Computed values

1. HfZrO4 (Pc), Mn on Hf's site, polar orthorhombic phase, Hf and Zr in alternate (001) planes, charge -1, spin 2, about C1 symmetry: hybrid DFT (HSE06) total spin-up minus spin-down population of the Hf atoms 0.01 electrons, total spin-up minus spin-down population of the Mn atoms 3.86 electrons, total spin-up minus spin-down population of the O atoms 0.10 electrons, total spin-up minus spin-down population of the Zr atoms 0.02 electrons